crystal  space group  functional  remark  result
SSe2Zn3  P3m1  r2SCAN meta-GGA  -  formation energy from the elements -0.88 eV per atom
NSc2TiZn  P4/mmm  HSE06 hybrid DFT  -  average volume per atom 15.7 Å^3/atom
Hf2PtS8Zr  C2/m  GGA-PBEsol  doubtful: the gap is so narrow that the bands may be inverted  mh* (harmonic average over directions) 0.538 mₑ
MoNi2Zn  P4/mmm  PET-OMat-S (machine-learned potential)  -  formation energy from the elements -0.15 eV per atom
Hf2N4VZr  Pmmm  DFT-LDA  doubtful: it includes the strain energy of another functional's geometry  formation energy from the elements -1.92 eV per atom
AgBiSr  P6_3mc  WC  without LO-TO splitting  ω_max(Γ) 148 cm^-1
PdRu3Y4  P4/mmm  GGA-PBEsol  -  compression modulus 120 GPa
WV  Pm-3m  optB88-vdW+SOC  -  electronic density of states near the Fermi level (within about 0.2 eV) 0.788 states/eV per atom